Σ41 (910)[001] symmetric tilt grain boundary in bcc Mo by r2SCAN (remark: may depend on the cell's size) => r_max of interstitial sites (site centre to nearest nucleus) 2.33 angstrom